beta-cristobalite SiO2 in I-42d, +4.5% biaxial strain in the (110) plane by DFT-PBEsol → E_strained − E_unstrained 15.44 meV atom⁻¹, average in-plane stress (tensile positive) 3.469 GPa
GaTlSSe in P6_3mc, +3.6% (0001) biaxial strain by r²SCAN+D3(BJ) → E_strained − E_unstrained 17.20 meV atom⁻¹, average in-plane stress (tensile positive) 2.780 GPa
ordered Hf0.5Zr0.5S2 in P2/m, [010] axis strained uniaxially by -1% by SevenNet-0+D3(BJ) (machine-learned potential) → E_strained − E_unstrained 0.742 meV atom⁻¹, uniaxial stress (tension positive) -1.102 GPa
27R-SiC, [1-100] axis strained uniaxially by +1.5% by SOGGA → E_strained − E_unstrained 3.270 meV atom⁻¹, uniaxial stress (tension positive) 6.851 GPa
wurtzite AlP in P63mc, -0.8% biaxial strain in the (0001) plane by DFT-PBEsol → E_strained − E_unstrained 1.575 meV atom⁻¹, average in-plane stress (tensile positive) -1.544 GPa
TlSiS3 in P-31m, +1.5% equibiaxial strain in (0001), other strain components zero by r²SCAN+D3(BJ) → E_strained − E_unstrained 4.237 meV atom⁻¹, average in-plane stress (tensile positive) 1.928 GPa
CdTe, +2.25% [110]/[001] shear strain by PET-OMAD-S (machine-learned potential) → E_strained − E_unstrained 1.004 meV atom⁻¹, tangential stress 0.429 GPa
LN-type SnZnO3, +3% (11-20) biaxial strain by rigid-ion Morse (force field) → E_strained − E_unstrained 19.50 meV atom⁻¹, average in-plane stress (tensile positive) 9.023 GPa
Al3GaP2Sb2 in R3m, +1.2% [11-20]/[1-100] shear strain by DFT (LDA) → E_strained − E_unstrained 0.278 meV atom⁻¹, tangential stress 0.366 GPa
InLiRbCsH6 in P3m1, +1.6% equibiaxial strain in (0001), other strain components zero by DFT (r2SCAN) → E_strained − E_unstrained 1.223 meV atom⁻¹, average in-plane stress (tensile positive) 0.689 GPa
Si in Ia-3, [001] axis strained uniaxially by +1.5% by MACE-MPA-0 (machine-learned potential) → E_strained − E_unstrained 1.465 meV atom⁻¹, uniaxial stress (tension positive) 1.697 GPa
Cu2CrS4 in P-42m, +1% biaxial strain in the (001) plane by r²SCAN+rVV10 → E_strained − E_unstrained 1.598 meV atom⁻¹, average in-plane stress (tensile positive) 1.275 GPa
WTaGeSi3 in P4mm, +0.8% (100) biaxial strain by PET-MAD-S 1.6 (machine-learned potential) → E_strained − E_unstrained 2.357 meV atom⁻¹, average in-plane stress (tensile positive) 3.206 GPa
brookite (TiO2), +2.25% [100]/[001] shear strain by CHGNet 0.3.0 (machine-learned potential) → E_strained − E_unstrained 1.098 meV atom⁻¹, tangential stress 1.421 GPa
2H-CuYO2, [0001] axis strained uniaxially by -0.8% by r²SCAN+D3(BJ)-ATM → E_strained − E_unstrained 0.679 meV atom⁻¹, uniaxial stress (tension positive) -1.780 GPa
NbRb3SeTe3 in R3m, +2.4% equibiaxial strain in (0001), other strain components zero by DFT (r2SCAN) → E_strained − E_unstrained 3.587 meV atom⁻¹, average in-plane stress (tensile positive) 0.539 GPa